Task: estimate the LDA on r2SCAN+rVV10 geometries result for a shorted capacitor of polar (Pca21) ZrO2 (001) between Al(111) electrodes (8 cation planes thick, fcc Al strained to fit the film, abrupt single-domain model, polarization counted from cubic fluorite) (remark: the same calculation in r2SCAN+rVV10 missed its lab check; the electrode is strained by up to 6.5%; includes any change in the interface's bonding).
Answer: change in electron barrier height on polarisation reversal (pointing away from the electrode minus towards it) -0.09 eV

Q: What does r2SCAN+rVV10 give for ClF3/Ge(100)-(2×1)-Cl (one Cl bonded to each dimer atom) (molecular adsorption, coverage 0.78 nm⁻²) (remark: at best metastable, as a reacted form is lower in r2SCAN+rVV10)?
A: The deformation energy of the substrate is 0.14 eV, the adsorbate preparation energy is 0.17 eV, the interaction energy between the deformed adsorbate and the deformed surface is -0.82 eV, the E_ads,nl (nonlocal dispersion part of the adsorption energy) is -0.25 eV, the ΔZPVE upon adsorption is 0.01 eV and the top harmonic vibrational wavenumber of the adsorbate is 667 cm^-1.

Q: What does r2SCAN+rVV10 on rescaled rev-vdW-DF2 geometries give for Cu in place of one Al atom in the top plane of the Al/Ni-terminated NiAl(110) surface (remark: the same calculation in rev-vdW-DF2 missed its lab check on pure metals)?
A: The energy to replace one aluminum atom with copper using the elemental solids as reservoirs is 1.50 eV and the impurity segregation energy, E(this site) − E(same site type 4.2 Å deep) is 0.30 eV.

Task: estimate the r2SCAN + spin-orbit coupling result for TaNiGe (Pnma) (r2SCAN structure, axes b < a < c).
Answer: ρ₀λ product along a (constant mean free path approximation) 14.2 ×10⁻¹⁶ Ω m², resistivity–mean free path product for transport along b, constant-λ approximation 24.0 ×10⁻¹⁶ Ω m², (ρ₀λ)_c, constant mean free path 24.7 ×10⁻¹⁶ Ω m² and resistivity scaling figure of merit ρλ (constant-λ approximation, from orientation-averaged σ) 19.7 ×10⁻¹⁶ Ω m²

Task: estimate the ωB97M-V//ωB97X-D3(BJ) result for the gas-phase dissociative electron attachment e⁻ + CuCp(NH3) → Cu(NH3) + Cp⁻ (remark: not checked against measurements).
Answer: 0 K thermochemical threshold energy 1.49 eV

Q: What does HSE06 hybrid DFT give for a substitutional chlorine atom in diamond (carbon) (charge 0, spin 3/2, about C2v symmetry, nucleus: Cl with 4 C at 1.72 to 2.05 Å, part of the defect, 2.05 Å from the atom with the most spin) (remark: the ground state is unsure; the isotropic part lacks core polarization; in a test radical the isotropic part was over 25% off the all-electron value)?
A: The smallest-magnitude principal value of the ³⁵Cl hyperfine tensor is 335 MHz, the principal component of A(³⁵Cl) with the second-largest magnitude is 380 MHz and the ³⁵Cl principal hyperfine coupling constant of largest magnitude is 388 MHz.

Task: estimate the optB88-vdW//rev-vdW-DF2 result for SiF2I2 on the Co/Si-terminated (100) surface of CoSi (remark: the same calculation in rev-vdW-DF2 missed its lab check).
Answer: E_ads (negative if bound) -1.29 eV and energy of formation from HF(g), SiH4(g), HI(g) and H2(g) -5.18 eV

Task: estimate the ωB97M-V//r2SCAN+rVV10 result for HfCl4/chlorinated m-HfO2(-111) with 2.3 terminal + 6.9 bridging Cl nm⁻² (molecular adsorption, coverage 0.76 nm⁻²) (remark: not checked against measurements).
Answer: adsorption energy E_ads (negative = exothermic) -0.63 eV